Calculated properties

## La6SnSe5 (space group C2/m, no. 12)
r²SCAN+rVV10 results
interband ε2 (3 eV): 6.0
interband ε2 (5 eV): 7.1

## Ca2RhPt3Ga4 (space group P-4m2, no. 115)
r2SCAN results
interband ε2 (3 eV): 7.6
interband ε2 (5 eV): 5.6

## YAu2Al5 (space group Immm, no. 71)
r2SCAN results
interband ε2 (0.5 eV): 26
interband ε2 (0.75 eV): 28
interband ε2 (1 eV): 31
interband ε2 (1.25 eV): 30
interband ε2 (1.5 eV): 33
interband ε2 (2 eV): 34

## CaZn2Ga2 (space group I4/mmm)
r2SCAN results
interband ε2 (3 eV): 17
interband ε2 (5 eV): 5.0